First-principles data

Task: estimate the r²SCAN+D4 result for monoclinic AuAg₂LiNa₂C₆ (space group C2) (remark: doubtful: it includes the strain energy of another functional's geometry).
Answer: enthalpy of mixing ΔH_mix from the R32 end members Na₂LiAg₃C₆ and Na₂LiAu₃C₆ -1.898 meV/atom